Computed values

compound & space group & system & functional & remark & result \\
\hline
α-quartz silica & - & C_O-Cu_i pair, spin magnetic moments of 1 and 0 μB in charge states -2 and -3, respectively, metastable in charge state -3 & hybrid DFT (HSE06) & one charge is never the lowest (negative U); an unsure charge correction & generalised configuration coordinate offset ΔQ between the -2 and -3 charge states 5.20 amu^½ Å; largest atomic displacement between the -2 and -3 charge states 0.47 Å \\
Be-doped 4H-SiC (P6₃mc, 3.0×10²¹ cm⁻³, 6.25% of C sites substituted) & - & periodically repeated neutral dopants, k site coordinated by 4 Si, r2SCAN lattice constants of the pristine host, site symmetry 3m, no SOC & LAK on r2SCAN geometries & not checked against measurements; another form is close in energy, and other methods may prefer it; the valence band edge is ill-defined & calculated impurity-band centre of the third-lowest majority-spin in-gap band, measured from the valence-band maximum 1.42 eV; calculated bottom of the third-lowest majority-spin impurity band in the gap (above the valence band edge) 0.82 eV; calculated top of the third-lowest majority-spin impurity band in the gap (above the valence band edge) 2.12 eV; f_occ of the third-lowest majority-spin impurity band in the gap 33 %; share on Be of the third-lowest majority-spin impurity band in the gap 30 %; share on Be's neighbors of the third-lowest majority-spin impurity band in the gap 36 % \\
OSG (SiCOH) with one methyl group per three Si atoms (modeled as Si30C10O55H30) & - & one NH3 molecule, single-cell bottleneck, center-to-nearest-atom distance 1.11 Å in the pristine glass, closest gas–glass approach 2.08 Å between H and H & r2SCAN+rVV10 & not checked against measurements; the glass is a bond-switching model; a lower path may be missing; the top is approximate, as no saddle converged & activation energy for permeation, from the gas phase to the top of the easiest path through the glass 0.23 eV; activation energy for diffusion, from the most stable site to the top of the easiest path through the glass 0.77 eV; ΔE_ZPE for the barrier to permeation 0.08 eV \\
amorphous InGaZnO4 with 6.9 OH per nm² & - & surface Ga atom (bonded to 4 O, and to O of the adsorbate; 2.2 Å below the adsorbate-free surface's top heavy atom) beside the adsorbed product of the step O-HfCl3* + H2O → O-HfCl2(OH)* + HCl (earlier: HfCl4 binds at O-H and loses Cl as HCl), coverage 0.86 per nm² & PBEsol ΔSCF on r2SCAN+rVV10 geometries & its lab check passed, but had no case like this; one small patch, and a learned potential made the glass; the surface is metastable, as it has a lower form; the product may have lower forms & ΔEB(Ga 2p3/2) relative to the substrate line 0.23 eV \\
initially adsorbate-free Cu(111) slab with N added at an areal density of 18.2 nm⁻² & - & recoil ejection of N from the surface, outermost N atom with 4 N-Cu bonds to the surface, 6.513 eV recoil along the outward surface normal, 0.66 nm² cell, 0 K, single trajectory & r2SCAN molecular dynamics & - & ΔPE at 5.82 fs 0.96 eV; ΔPE at 12.54 fs 2.95 eV; ΔPE at 19.73 fs 4.38 eV; ΔPE at 31.34 fs 5.07 eV; ΔPE at 45.14 fs 5.30 eV; ΔPE at 60.3 fs 5.44 eV \\
the reaction Co(tmeda)Cl2* → Co(CH3N(CH2)CH2CH2N(CH3)CH3)Cl2* + H* on Co/Si-terminated CoSi(100) precovered with 5.1 CH3 per nm² & - & 1.56 nm² cell, tmeda: tetramethylethylenediamine & RPBE//rev-vdW-DF2 & the barrier may be too low, as DFT didn't follow the whole path & apparent activation energy relative to the gas-phase reactant 2.05 eV \\
divanadium nitride & P-31m, no. 162 & solute Mg atoms, chemical-potential range limited by precipitation of the pure elements or by vacancies forming spontaneously, without other compounds as competing phases & DFT (r2SCAN) & not checked against measurements & equilibrium activation energy for diffusion by the interstitial mechanism, relative to its most stable site (V-rich limit) 6.20 eV; equilibrium activation energy for diffusion by the interstitial mechanism, relative to its most stable site (N-rich limit) 7.84 eV \\
purple plague & Fm-3m, no. 225 & unsupported (111) film with a thickness of 0.35 nm, made, 3-atomic-layer slab, Al-terminated on both sides, unrelaxed spacing of 0.87 Å to the subsurface Au layer & PBEsol + non-self-consistent spin-orbit coupling on rescaled r2SCAN geometries & - & Fermi-level DOS per atom 0.406 states/(eV atom) \\
CaF2 & Fm-3m & Br on F's site & r2SCAN with HSE06 band edges & a charge may not be stable & ZPL of the conduction-band-to-defect transition (initial charge state +1) 7.24 eV; lattice relaxation energy for electron capture by the +1 charge state 1.87 eV; average phonon energy for electron capture in charge state +1 45 meV; lower bound on the Huang–Rhys factor S for electron capture in charge state +1 41.9; classical barrier for electron capture by multiphonon emission at a center of charge +1 3.85 eV; emission linewidth at room temperature for electron capture by the +1 charge state 0.81 eV \\
gaseous TiCpF2 & - & name: (cyclopentadienyl)difluorotitanium & binary-encounter-Bethe (BEB) theory on G0W0 levels//ωB97X-D3(BJ) & not checked against measurements & total electron impact ionisation cross-section at 70 eV 16.7 Å²; total electron impact ionisation cross-section at 100 eV 16.8 Å²; total electron impact ionisation cross-section at 200 eV 14.1 Å²; total electron impact ionisation cross-section at 500 eV 8.64 Å²; total electron impact ionisation cross-section at 1000 eV 5.34 Å² \\
initially bare 4H-SiC(11-20) slab + 1.9 Br nm⁻² & - & 1.07 nm^2 surface supercell & r2SCAN+rVV10 & this method missed its lab check on level shifts & valence band maximum of the slab's upper half relative to vacuum -5.64 eV; E_CBM − E_vac for the slab's top half -4.62 eV \\
wurtzite-structure Zn0.67Mg0.33O with 4.17% cation-site occupancy by lanthanum and 2.08% charge-compensating metal-site vacancies & - & σ = 0, single SQS configuration, Zn29Mg16La2O48 & DFT (LDA) & not checked against measurements & unit-cell edge length a 3.248 Å; unit-cell dimension along the c axis 5.076 Å \\
antiparallel stack of one upper MgCl2 layer and one lower GaS layer with the AbbA BaC stacking pattern & - & stacking sequence read from the bottom up, capital letters denote anions, lattice-matched by strain & rev-vdW-DF2 & not checked against measurements & calculated band-gap energy 2.4 eV \\
hydroxylated monoclinic HfO2(-111) with 2.3 terminal OH, 2.3 bridging OH and 2.3 H2O per nm², with N2H4 adsorbed & - & 0.76 intact molecules per nm² & r2SCAN+rVV10 & not checked against measurements & binding energy to the surface (negative if bound) -1.52 eV \\
AlAs (F-43m) with Be on 3.12% of the Al sites (6.8×10²⁰ cm⁻³) & - & periodic array of neutral dopants, at the undoped r2SCAN lattice, no spin-orbit coupling & DFT (r2SCAN) & not checked against measurements & EF depth below EV (undoped host in the RBA, same hole density p) 0.144 eV; g(EF) of the undoped host in the rigid-band model at equal hole concentration 7e+21 per eV per cm³ \\
rutile TiO2 with 3 B for Ti and 1 interstitial B in 16 formula units & - & lowest arrangement found, stress-free, space group P1 & DD-PBE0 on r2SCAN+rVV10 geometries & not checked against measurements; the rutile cell can't hold a distortion that may lower it & calculated band-gap energy 3.4 eV \\
am-Al2O3 with a surface OH concentration of 7.2 per nm² & - & Si atom (in a molecule with no bond to the surface; bonded to N and 3 C) of intact adsorbed SiMe3(NEt2), θ = 0.90 nm⁻² & r2SCAN+rVV10 & one small patch, and a learned potential made the glass; the surface is metastable, as it has a lower form & internuclear distance of the silicon-nitrogen bond 1.78 Å; distance from Si to its nearest bonded C neighbour 1.86 Å; longest Si–C bond length 1.87 Å; vertical position with respect to the top non-H surface atom prior to adsorption 1.6 Å \\
the gas-phase oxidative addition Ir(acac)(CO)2 + HBr → IrH(acac)Br(CO)2 & - & acac: acetylacetonate & transition-state theory with Eckart tunneling on ωB97M-V//ωB97X-D3(BJ) & this method missed its lab check on rates; may be far slower at low pressure & log10 of the high-pressure-limit rate constant (cm³ molecule⁻¹ s⁻¹) at 100 °C -20.9; log10 of the high-pressure-limit rate constant (cm³ molecule⁻¹ s⁻¹) at 200 °C -19.3; log10 of the high-pressure-limit rate constant (cm³ molecule⁻¹ s⁻¹) at 300 °C -18.2; log10 of the high-pressure-limit rate constant (cm³ molecule⁻¹ s⁻¹) at 400 °C -17.5 \\
anatase TiO2 & I41/amd & N on O's site, net spin 0 μB at charge +1 and 1 μB at charge 0, in a metastable form at charge +1 & DD-r2SCAN + one-dimensional multiphonon theory with HSE06 coupling & one charge is never the lowest (negative U); a lower electronic state was found; the host also self-traps holes; such values missed their lab check badly, and real capture can be far faster & hole capture cross-section σp at room temperature via direct multiphonon emission, defect charge q = 0 before capture 3.7e-15 cm² \\
β-Mo2N, clean (001) surface & - & ordered monolayer of the amine C18H39N (R-NH2 → RNH2*, R = octadecyl) & optB88-vdW on rev-vdW-DF2 geometries & not checked against measurements; r2SCAN+rVV10's magnetism here may be an artefact; the uncoated surface has a lower, rebuilt form; a small difference, which magnifies errors & differential reaction energy per molecule from 3.69 to 5.54 molecules/nm² (negative = favorable) -2.7 eV \\
the transition state for diffusion of B into the Si-terminated ZrSi2(021) surface & - & axes c < a < b, 1.6 B atoms/nm², between its most stable site on the surface and that up to 2.58 Å deep & rev-vdW-DF2 & the saddle leads to a state with a displaced host atom & max. host atom displacement 0.72 Å; energy penalty for host lattice deformation 0.66 eV \\
C on Si's site near the interface of SiO2 on the polar faces of 4H-SiC (model 3) & - & 1.6 Å into the 4H-SiC from interface 2, the C face, (000-1), of 4H-SiC against SiO2, at a site bonded to 4 C & hybrid DFT (HSE06) & one site in one model; a metastable level; this method missed its lab check; includes rebonding & optical charge-transition level from charge +2 to +1, relative to the 4H-SiC VBM 0.99 eV; E(q = +1, geometry of q = +2) − E(q = +1, relaxed geometry) 0.84 eV; mass-weighted structural difference between the equilibrium geometries in charge states +2 and +1 3.8 amu^½ Å \\
one Ir atom filling a single Ru vacancy 4.2 Å beneath the Al/Ru-terminated (110) facet of RuAl & - & - & rev-vdW-DF2 & this method missed its lab check on pure metals & substitution energy of Ir for Ru relative to bulk Ir and bulk Ru -0.86 eV \\
substitutional Cu on Ta sites at the (11-21) twin boundary of WC-type TaN & - & one solute per 0.66 nm² of boundary area & DFT (PBEsol) & not checked against measurements & Rice-Wang ΔW_sep per solute, most favorable free-surface site on either side of the fracture (< 0 embrittling) -2.96 eV \\